crystal	symmetry	system	method	r2SCAN rms vibrational amplitude of H per Cartesian direction at 298 K [Å]
Sc<sub>7</sub>Pd<sub>3</sub>H<sub>8</sub>	P4/mmm	element: H	r²SCAN, harmonic	0.132